DFT results

PBE0-D3(BJ)//ωB97X-D3(BJ) gives gaseous nOctSH (name: 1-octanethiol) (remark: not checked against measurements; the ion is at best metastable) an adiabatic electron affinity (anion is a weakly bound complex of fragments) of -0.52 eV and a vertical detachment energy (VDE) of the anion as a loosely bound fragment complex of 2.54 eV.